DFT results

lead ruthenium hafnium oxide (Pb2RuHfO6) (space group I4/m, no. 87) by PBEsol -> ΔH_f -1.86 eV/atom
SbGa2AlN4 (space group P3m1, no. 156) by PBE (remark: doubtful: it includes the strain energy of another functional's geometry) -> ΔH_f -0.24 eV/atom
strontium aluminum hafnium oxide (SrAl2HfO6) (space group I-42m, no. 121) by PBE (remark: doubtful: it includes the strain energy of another functional's geometry) -> ΔH_f -3.06 eV/atom
hafnium ruthenium vanadium oxide (HfRu2VO8) (space group P-4m2, no. 115) by optB88-vdW (remark: doubtful: it includes the strain energy of another functional's geometry) -> ΔH_f -2.22 eV/atom
Ba2TiRuO6 (space group Amm2) by WC (remark: doubtful: it includes the strain energy of another functional's geometry) -> ΔH_f -2.53 eV/atom
lead tin iodide (PbSnI6) (space group R3, no. 146) by PBE+D3(BJ) -> ΔH_f -0.77 eV/atom
HfW2Si6 (space group C222) by optB86b-vdW -> ΔH_f -0.33 eV/atom
MgGeO2 (space group Pm, no. 6) by rev-vdW-DF2 -> ΔH_f -1.92 eV/atom